Computed values

When 3C-SiC (space group F-43m) with 1.56% of the C atoms replaced by Te (7.6×10²⁰ cm⁻³) (periodically doped with neutral impurities, r2SCAN cell parameters from before doping, excluding SOC) is calculated with TASK on r²SCAN geometries (remark: not checked against measurements), the ΔEV on doping (host-core aligned) is 0.022 eV, the band-unfolding weight of the VBM state is 93 %, the Te-projected weight of the valence-band edge is 6.6 %, the CBM energy of the doped crystal relative to the pristine CBM, after alignment at the host cores is -0.171 eV, the Bloch character retained by the conduction band edge is 97 % and the Te contribution to the conduction band minimum is 2.5 %.

When SiGe (F-43m) with P replacing 1.56% of the Ge atoms (3.7×10²⁰ cm⁻³) (ordered alloy, neutral dopants in a periodic supercell, undoped r2SCAN lattice parameters, without SOC) is calculated with HSE06 on r²SCAN geometries (remark: not checked against measurements), the ΔEV on doping (host-core aligned) is -0.027 eV, the band-unfolding weight of the VBM state is 99 %, the P-projected weight of the valence-band edge is 0.5 %, the CBM energy of the doped crystal relative to the pristine CBM, after alignment at the host cores is -0.053 eV, the Bloch character retained by the conduction band edge is 97 % and the P contribution to the conduction band minimum is 2.5 %.

We ran HSE06 on r²SCAN+rVV10 geometries on 2H-WS2 (P63/mmc) with Nb on 12.5% of the W sites (2.3×10²¹ cm⁻³) (bulk layered crystal, periodic array of neutral dopants, at the undoped r2SCAN+rVV10 lattice, no spin-orbit coupling) (remark: not checked against measurements) and found that its ΔEV on doping (host-core aligned) is 0.321 eV, its band-unfolding weight of the VBM state is 94 %, its Nb-projected weight of the valence-band edge is 12 %, its CBM energy of the doped crystal relative to the pristine CBM, after alignment at the host cores is 0.112 eV, its Bloch character retained by the conduction band edge is 95 % and its Nb contribution to the conduction band minimum is 2.6 %.

When 2H-phase WSe2 (P63/mmc) with 2% Nb-for-W substitution (dopant concentration 3.2×10²⁰ cm⁻³) (layered bulk crystal, periodic neutral dopants, pristine r2SCAN+rVV10 cell, no SOC) is calculated with LAK on r²SCAN+rVV10 geometries (remark: not checked against measurements), the ΔEV on doping (host-core aligned) is 0.044 eV, the band-unfolding weight of the VBM state is 97 %, the Nb-projected weight of the valence-band edge is 2.7 %, the CBM energy of the doped crystal relative to the pristine CBM, after alignment at the host cores is 0.018 eV, the Bloch character retained by the conduction band edge is 99 % and the Nb contribution to the conduction band minimum is 0.5 %.

When SiGe (F-43m) with Ga replacing 3.12% of the Ge atoms (7.3×10²⁰ cm⁻³) (ordered alloy, neutral dopants in a periodic supercell, undoped r2SCAN lattice parameters, without SOC) is calculated with HSE06 on r²SCAN geometries (remark: not checked against measurements), the ΔEV on doping (host-core aligned) is 0.125 eV, the band-unfolding weight of the VBM state is 97 %, the Ga-projected weight of the valence-band edge is 3.5 %, the CBM energy of the doped crystal relative to the pristine CBM, after alignment at the host cores is 0.054 eV, the Bloch character retained by the conduction band edge is 99 % and the Ga contribution to the conduction band minimum is 1.0 %.

We ran TASK on r²SCAN geometries on GaAs:Si (F-43m, [Si] = 1.4×10²¹ cm⁻³, 6.25% of the Ga sublattice) (periodically doped with neutral impurities, r2SCAN cell parameters from before doping, excluding SOC) (remark: not checked against measurements) and found that its ΔEV on doping (host-core aligned) is -0.110 eV, its band-unfolding weight of the VBM state is 98 %, its Si-projected weight of the valence-band edge is 0.7 %, its CBM energy of the doped crystal relative to the pristine CBM, after alignment at the host cores is -0.167 eV, its Bloch character retained by the conduction band edge is 96 % and its Si contribution to the conduction band minimum is 4.5 %.

When heavily phosphorus-doped 3C-SiC (F-43m, doping concentration 3.0×10²¹ cm⁻³, 6.25% Si-site substitution) (periodically doped with neutral impurities, r2SCAN cell parameters from before doping, excluding SOC) is calculated with LAK on r²SCAN geometries (remark: not checked against measurements), the ΔEV on doping (host-core aligned) is -0.099 eV, the band-unfolding weight of the VBM state is 98 %, the P-projected weight of the valence-band edge is 1.7 %, the CBM energy of the doped crystal relative to the pristine CBM, after alignment at the host cores is -0.171 eV, the Bloch character retained by the conduction band edge is 99 % and the P contribution to the conduction band minimum is 8.4 %.

We ran LAK on r²SCAN geometries on ZnO (P63mc) with Ti on 2.78% of the Zn sites (1.2×10²¹ cm⁻³) (periodic array of neutral dopants, at the undoped r2SCAN lattice, no spin-orbit coupling) (remark: not checked against measurements) and found that its ΔEV on doping (host-core aligned) is -0.008 eV, its band-unfolding weight of the VBM state is 81 %, its Ti-projected weight of the valence-band edge is 0.1 %, its CBM energy of the doped crystal relative to the pristine CBM, after alignment at the host cores is -0.015 eV, its Bloch character retained by the conduction band edge is 98 % and its Ti contribution to the conduction band minimum is 0.9 %.

We ran r²SCAN on r²SCAN+rVV10 geometries on 2H-WS2 (P63/mmc) with Ta on 3.12% of the W sites (5.7×10²⁰ cm⁻³) (bulk layered crystal, periodic array of neutral dopants, at the undoped r2SCAN+rVV10 lattice, no spin-orbit coupling) (remark: not checked against measurements) and found that its ΔEV on doping (host-core aligned) is 0.065 eV, its band-unfolding weight of the VBM state is 97 %, its Ta-projected weight of the valence-band edge is 2.7 %, its CBM energy of the doped crystal relative to the pristine CBM, after alignment at the host cores is 0.029 eV, its Bloch character retained by the conduction band edge is 98 % and its Ta contribution to the conduction band minimum is 0.5 %.

When heavily tellurium-doped 3C-SiC (F-43m, doping concentration 3.0×10²¹ cm⁻³, 6.25% C-site substitution) (periodically doped with neutral impurities, r2SCAN cell parameters from before doping, excluding SOC) is calculated with HSE06 on r²SCAN geometries (remark: not checked against measurements), the ΔEV on doping (host-core aligned) is 0.191 eV, the band-unfolding weight of the VBM state is 76 %, the Te-projected weight of the valence-band edge is 22 %, the CBM energy of the doped crystal relative to the pristine CBM, after alignment at the host cores is -0.505 eV, the Bloch character retained by the conduction band edge is 97 % and the Te contribution to the conduction band minimum is 7.4 %.

We ran LAK on r²SCAN geometries on Ga-doped Ge (Fd-3m, 6.8×10²⁰ cm⁻³, 1.56 at.% substitutional Ga) (periodic neutral impurities, r2SCAN lattice of the undoped host, spin-orbit coupling neglected, conduction band minimum taken at the L point) (remark: not checked against measurements) and found that its ΔEV on doping (host-core aligned) is 0.093 eV, its band-unfolding weight of the VBM state is 98 %, its Ga-projected weight of the valence-band edge is 2.4 %, its CBM energy of the doped crystal relative to the pristine CBM, after alignment at the host cores is 0.059 eV, its Bloch character retained by the conduction band edge is 98 % and its Ga contribution to the conduction band minimum is 0.7 %.

When GaAs (F-43m) with Ge replacing 3.7% of the Ga atoms (8.1×10²⁰ cm⁻³) (periodically doped with neutral impurities, r2SCAN cell parameters from before doping, excluding SOC) is calculated with HSE06 on r²SCAN geometries (remark: not checked against measurements), the ΔEV on doping (host-core aligned) is -0.048 eV, the band-unfolding weight of the VBM state is 99 % and the Ge-projected weight of the valence-band edge is 0.6 %.